* MnIn$_{3}$Br$_{5}$ [I4/mcm, tetragonal]: r2SCAN+U+rVV10 formation energy -0.87 eV/atom
* Ca$_{2}$AlGeP [P2$_{1}$/m, monoclinic]: r2SCAN formation energy -0.90 eV/atom
* indium zinc sulfide [P2/m, monoclinic]: r2SCAN+rVV10 formation energy -0.82 eV/atom
* MgHfAu6 [C2/m]: r2SCAN formation energy -0.43 eV/atom